Calculated properties

fourth transition structure for aqueous-phase cleavage of Si-O in Si(OH)2F-OSi(OH)3 by HF, as a cluster model of SiO2, 1 further explicit water, etchant at 1 mol/L, associative path; at this point: Si-O breaks; B3LYP-D4/C-PCM; r(Si–O_leaving): 2.222 Å; magnitude of the unstable-mode frequency: 136 1/cm
INT3 of Si-O bond hydrolysis in the Si(OSiH3)F2-OSiH3 cluster model of SiO2 in water, 4 further explicit waters, in pure water, associative path; at this point: adduct; B3LYP-D4/C-PCM; r(Si–O_leaving): 1.922 Å
first transition state in the aqueous cleavage of the Si-O bond of Si(CH=CH2)(CH3)2-OSiH3 (a cluster model of a silylated oxide or low-k film) by water (helped by H3PO4), 3 further explicit waters, etchant at 1 mol/L, associative path; at this point: Si-O forms and 2 H transfers; B3LYP-D4/C-PCM; r(Si–O_leaving): 1.859 Å; magnitude of the unstable-mode frequency: 164 1/cm; d(Si–O) of the forming bond: 2.332 Å; bond angle between the attacking and departing groups: 178 degrees
Si(OH)3–OC(O)CH3 in aqueous solution, before reaction begins at the bond denoted by the dash; B3LYP-D4/C-PCM; r(Si–O_leaving): 1.675 Å
first intermediate on the neutral-water route for aqueous cleavage of the Si–O bond of SiF3–OSi(OH)3 (cluster model of SiO2), no further explicit waters, etchant at 1 mol/L, associative path; at this point: adduct; B3LYP-D4/C-PCM; r(Si–O_leaving): 1.621 Å
transition state of the gas-phase ligand exchange Cu(P(CH3)3)(acac) + SiH3N(CH3)2 → Cu(N(CH3)2)(P(CH3)3) + SiH3OC(CH3)(CHC(CH3)(O)), singlet path; acac: acetylacetonate; ωB97X-D3(BJ); bond-forming Si···O distance: 1.99 Å; forming-bond Si-O Mayer BO: 0.49
first intermediate in the aqueous cleavage of the Si-O bond of SiF3-OZr(OH)3 (a cluster model of a silicate of Zr) by acid hydrolysis with H3O⁺, 3 further explicit waters, etchant at 1 mol/L, associative path; at this point: adduct; B3LYP-D4/C-PCM; r(Si–O_leaving): 1.649 Å
third transition state in the aqueous cleavage of the Si-O bond of Si(OSiH3)2F-OSiH3 (a cluster model of SiO2) by water (helped by F⁻), 3 further explicit waters, etchant at 1 mol/L, associative path; at this point: 2 H transfers; B3LYP-D4/C-PCM; r(Si–O_leaving): 1.660 Å; magnitude of the unstable-mode frequency: 532 1/cm
the first intermediate in the aqueous cleavage of the Si-O bond of Si(OH)2F-OH by H3PO4 with H3O⁺, 3 further explicit waters, etchant at 1 mol/L, its parts already together, associative path; at this point: adduct; B3LYP-D4/C-PCM; r(Si–O_leaving): 1.671 Å
intermediate of the aqueous Si(GeH3)3-OH + HF2⁻ reaction (Si–O cleavage, SiGe cluster model), 3 further explicit waters, etchant at 1 mol/L, associative path; at this point: adduct; B3LYP-D4/C-PCM; r(Si–O_leaving): 1.889 Å; Si–F bond distance (new bond): 1.807 Å; angle between the newly formed bond and the leaving-group bond: 177 degrees
reactant complex of the gas-phase ligand exchange MoO2(acac)2 + SiH2I2 → MoO2(acac)I + SiH2IOC(CH3)(CHC(CH3)(O)), singlet; acac: acetylacetonate; ωB97X-D3(BJ); Si–O distance (bond formed in the reaction): 3.59 Å; Mayer bond order of the Si–O bond formed in the reaction: 0.00
first transition state in the aqueous cleavage of the Si-O bond of Si(OSiH3)2(CH3)-OSiH3 (a cluster model of a low-k organosilicate) by HF with H3O⁺, 3 further explicit waters, etchant at 1 mol/L, its parts already together, associative path; at this point: Si-F forms and 2 H transfers; B3LYP-D4/C-PCM; r(Si–O_leaving): 1.756 Å; magnitude of the unstable-mode frequency: 158 1/cm; d(Si–F) of the forming bond: 2.057 Å; bond angle between the attacking and departing groups: 176 degrees
the second intermediate in the aqueous cleavage of the Si-O bond of Si(OSi(OH)3)2F-OSi(OH)3 (a cluster model of SiO2) by OH⁻, 3 further explicit waters, etchant at 1 mol/L, associative path; at this point: adduct; B3LYP-D4/C-PCM; r(Si–O_leaving): 1.724 Å
fourth transition structure for aqueous-phase cleavage of Si-O in SiF3-OSiH3 by H3PO4, as a cluster model of SiO2, 6 further explicit waters, etchant at 1 mol/L, associative path; at this point: Si-O breaks; B3LYP-D4/C-PCM; r(Si–O_leaving): 2.824 Å; magnitude of the unstable-mode frequency: 38 1/cm
INT3 for the aqueous F⁻ cleavage of the Si-O bond in the SiF3-OSi(OH)3 cluster model of SiO2, 4 further explicit waters, etchant at 1 mol/L, associative path; at this point: adduct; B3LYP-D4/C-PCM; r(Si–O_leaving): 1.811 Å
third transition state in the aqueous cleavage of the Si-O bond of Si(CH3)2(OH)-OSi(OH)3 (a cluster model of a low-k organosilicate) by HF with H3PO4, 3 further explicit waters, etchant at 1 mol/L, its parts already together, associative path; at this point: Si-O breaks and H transfer; B3LYP-D4/C-PCM; r(Si–O_leaving): 2.035 Å; magnitude of the unstable-mode frequency: 695 1/cm
reactant complex of the gas-phase ligand exchange Cu(P(CH3)3)(acac) + Si2H6 → CuH(P(CH3)3) + CH3C(O)CHC(CH3)OSiH2SiH3, singlet; acac: acetylacetonate; ωB97X-D3(BJ); Si–O distance (bond formed in the reaction): 2.91 Å; Mayer bond order of the Si–O bond formed in the reaction: 0.00
first TS in the aqueous-phase, H3PO4-promoted hydrolysis of the Si-O bond of SiO2 modeled as the cluster SiF3-OSiF3, 3 further explicit waters, etchant at 1 mol/L, associative path; at this point: Si-O forms; B3LYP-D4/C-PCM; r(Si–O_leaving): 1.594 Å; magnitude of the unstable-mode frequency: 38 1/cm; d(Si–O) of the forming bond: 3.116 Å; bond angle between the attacking and departing groups: 71 degrees
second transition state in the aqueous cleavage of the Si-O bond of SiF3-OAl(OH)2(H2O) (a cluster model of a silicate of Al) by F⁻, 3 further explicit waters, etchant at 1 mol/L, associative path; at this point: H transfer; B3LYP-D4/C-PCM; r(Si–O_leaving): 1.677 Å; magnitude of the unstable-mode frequency: 377 1/cm
aqueous SiF-O at a bridgehead of the cage Si(OSiH2O)3SiH, before reaction begins at the bond denoted by the dash; B3LYP-D4/C-PCM; r(Si–O_leaving): 1.615 Å
fifth intermediate in the aqueous cleavage of the Si-O bond of SiF3-OSiH3 (a cluster model of SiO2) by NH2OH (by its O), 3 further explicit waters, etchant at 1 mol/L, associative path; at this point: adduct; B3LYP-D4/C-PCM; r(Si–O_leaving): 1.889 Å
second transition state in the aqueous cleavage of the Si-O bond of Si(CH3)2-O in the ring Si(CH3)2O(SiH2O) (a cluster model of a low-k organosilicate) by water, 3 further explicit waters, in pure water, associative path; at this point: Si-O breaks; B3LYP-D4/C-PCM; r(Si–O_leaving): 2.380 Å; magnitude of the unstable-mode frequency: 174 1/cm
the first transition state in the aqueous cleavage of the Si-O bond of Si(OH)2F-OSiH3 (a cluster model of SiO2) by H3PO4, 4 further explicit waters, etchant at 1 mol/L, associative path; at this point: Si-O forms; B3LYP-D4/C-PCM; r(Si–O_leaving): 1.617 Å; magnitude of the unstable-mode frequency: 146 1/cm; d(Si–O) of the forming bond: 2.251 Å; bond angle between the attacking and departing groups: 83 degrees
second intermediate in the aqueous cleavage of the Si-O bond of Si(OH)2-O in the ring Si(OH)2O(SiH2O)3 (a cluster model of SiO2) by HF with HCl, 3 further explicit waters, etchant at 1 mol/L, its parts already together, associative path; at this point: adduct; B3LYP-D4/C-PCM; r(Si–O_leaving): 1.864 Å; Si–F bond distance (new bond): 1.680 Å; angle between the newly formed bond and the leaving-group bond: 175 degrees